Calculated properties

As measured, O2Ti (rutile, P42/mnm) has a mean surface energy of 2.2 J/m² (surface enthalpy).
Q: What does SevenNet-0 (machine-learned potential) give for the (001) face of O₂Ti-II (7.3-Å-thick slab)?
A: The surface energy σ is 1.02 J/m2.